First-principles data

| formula | space group | method | remark | result |
|---|---|---|---|---|
| Ni1 O3 V1 | Cc | r2SCAN+U | - | spin polarisation of the current along its most favourable direction 0.00 %; largest altermagnetic splitting between spin-up and spin-down bands 0.00 eV; mean altermagnetic spin-splitting energy ⟨ΔE⟩ 0.000 eV; energy of the lowest non-altermagnetic order relative to the lowest altermagnetic order -13.9 meV per magnetic atom |
| O5 P1 Sc1 V1 | C2/c | r2SCAN+U | not an altermagnet | spin polarisation of the current along its most favourable direction 0.00 %; largest altermagnetic splitting between spin-up and spin-down bands 0.00 eV; mean altermagnetic spin-splitting energy ⟨ΔE⟩ 0.000 eV |
| CuBeO2 | P41212 | r2SCAN+U | not an altermagnet | spin polarisation of the current along its most favourable direction 0.00 %; largest altermagnetic splitting between spin-up and spin-down bands 0.00 eV; mean altermagnetic spin-splitting energy ⟨ΔE⟩ 0.000 eV |
| Li2 Mo3 Ni2 O12 | C2/c | r2SCAN+U | not an altermagnet | spin polarisation of the current along its most favourable direction 0.00 %; largest altermagnetic splitting between spin-up and spin-down bands 0.00 eV; mean altermagnetic spin-splitting energy ⟨ΔE⟩ 0.000 eV |
| Al1 O4 Ti2 | Fd-3m | r2SCAN+U | not an altermagnet | spin polarisation of the current along its most favourable direction 0.00 %; largest altermagnetic splitting between spin-up and spin-down bands 0.00 eV; mean altermagnetic spin-splitting energy ⟨ΔE⟩ 0.000 eV |
| Mn1 O1 | P4_2/mnm | r2SCAN+U | - | spin polarisation of the current along its most favourable direction 0.00 %; largest altermagnetic splitting between spin-up and spin-down bands 0.00 eV; mean altermagnetic spin-splitting energy ⟨ΔE⟩ 0.000 eV; energy of the lowest non-altermagnetic order relative to the lowest altermagnetic order -3.7 meV per magnetic atom |
| Mo1 O2 Sc1 | C2/c | r2SCAN+U | not an altermagnet | spin polarisation of the current along its most favourable direction 0.00 %; largest altermagnetic splitting between spin-up and spin-down bands 0.00 eV; mean altermagnetic spin-splitting energy ⟨ΔE⟩ 0.000 eV |
| Li6Mn2O5F3 | C2/m | r2SCAN+U | not an altermagnet | spin polarisation of the current along its most favourable direction 0.00 %; largest altermagnetic splitting between spin-up and spin-down bands 0.00 eV; mean altermagnetic spin-splitting energy ⟨ΔE⟩ 0.000 eV |